First-principles data

Within DFT (PBEsol), Zr3TeSe2 in R32 is found to have a shear sound speed (polycrystalline) of 3.102 km/s and a Debye temperature derived from elastic moduli of 373.0 K. Within DFT (r2SCAN), Nb3Cu in Cmmm is found to have a shear sound speed (polycrystalline) of 2.366 km/s and a Debye temperature derived from elastic moduli of 312.1 K. CaS2 in C2/c was studied in DFT (PBEsol), where its shear sound speed (polycrystalline) equals 3.074 km/s and its Debye temperature derived from elastic moduli equals 367.9 K. Within DFT (PBEsol), CuMnP2Sr in I-4m2 (remark: not the ground state) is found to have a shear sound speed (polycrystalline) of 2.736 km/s and a Debye temperature derived from elastic moduli of 349.9 K. TlNbO4 in Pnc2 was studied in DFT (PBEsol), where its shear sound speed (polycrystalline) equals 2.343 km/s and its Debye temperature derived from elastic moduli equals 335.6 K. Within DFT (PBEsol), BIn4Sb5 in Imm2 is found to have a shear sound speed (polycrystalline) of 2.026 km/s and a Debye temperature derived from elastic moduli of 215.1 K. BGaP2 in R3m was studied in rev-vdW-DF2, where its shear sound speed (polycrystalline) equals 4.598 km/s and its Debye temperature derived from elastic moduli equals 600.6 K. SrCaBi2O6 in R3 was studied in DFT (PBEsol), where its shear sound speed (polycrystalline) equals 2.440 km/s and its Debye temperature derived from elastic moduli equals 328.0 K. F4La3LuSe4 in Imm2 was studied in PET-MAD-S 1.6 (machine-learned potential), where its shear sound speed (polycrystalline) equals 1.704 km/s and its Debye temperature derived from elastic moduli equals 194.6 K. GaRuZn in Pmmm was studied in hybrid DFT (HSE06), where its shear sound speed (polycrystalline) equals 2.777 km/s and its Debye temperature derived from elastic moduli equals 361.1 K. Within PET-MAD-S 1.6 (machine-learned potential), La2Zn2AlGa in Cm is found to have a shear sound speed (polycrystalline) of 2.219 km/s and a Debye temperature derived from elastic moduli of 258.1 K. Within hybrid DFT (HSE06), BaO6PbW2 in Fm-3m is found to have a shear sound speed (polycrystalline) of 2.448 km/s and a Debye temperature derived from elastic moduli of 350.7 K. Within MACE-MPA-0 (machine-learned potential), AgAu6CuSc4 in I4mm is found to have a shear sound speed (polycrystalline) of 2.113 km/s and a Debye temperature derived from elastic moduli of 266.2 K. Within DFT (PBEsol), MgPb4SeTe4 in C2/m is found to have a shear sound speed (polycrystalline) of 1.796 km/s and a Debye temperature derived from elastic moduli of 189.9 K. Within DFT (PBEsol), Mg4STe3 in Cm is found to have a shear sound speed (polycrystalline) of 1.914 km/s and a Debye temperature derived from elastic moduli of 205.7 K. Within DFT (PBEsol), Ca3Mg in P63/mmc is found to have a shear sound speed (polycrystalline) of 2.036 km/s and a Debye temperature derived from elastic moduli of 208.2 K.